compound; symmetry; system; theory; result
trigonal Al₂B; P3̄m1; -; OFR2; near-Fermi-level density of states (DOS, window half-width ≈ 0.2 eV) 0.271 states/eV per atom
monoclinic BiS₂Sc; C2/c; -0.8% [010] uniaxial strain; r2SCAN; "near-Fermi-level density of states (DOS, window half-width ≈ 0.2 eV) 0.119 states/eV per atom; energy relative to the unstrained structure 0.289 meV per atom; σ_uniaxial (tensile > 0) -0.546 GPa"
tetragonal AgTi₂; I4/mmm; -0.5% [001] uniaxial strain; HSE12s; "near-Fermi-level density of states (DOS, window half-width ≈ 0.2 eV) 0.389 states/eV per atom; average band velocity magnitude at EF 5.083 10⁵ m/s; energy relative to the unstrained structure 0.124 meV per atom; σ_uniaxial (tensile > 0) -0.260 GPa"
Au3AsTe4; I-42m; +2.25% biaxial strain in the (001) plane; LDA; near-Fermi-level density of states (DOS, window half-width ≈ 0.2 eV) 0.492 states/eV per atom